## amorphous InGaZnO4, O atom (bonded to 1 In and 3 Zn; 2.92 Å from the defect) at an O vacancy (charge 0; the missing O was bonded to 2 Ga and 1 Zn; nearest metals Ga at 1.6 Å, Zn at 1.6 Å, Ga at 1.7 Å, Zn at 3.1 Å and In at 3.3 Å)
r2SCAN results
remark: not checked against measurements; a learned potential made the glass; with the core hole its sign may differ
ΔEB(O 1s, initial state) with respect to the pristine-film O average: 0.13 eV
initial-state O 1s core-level binding energy shift relative to the same atom in the defect-free structure: 0.08 eV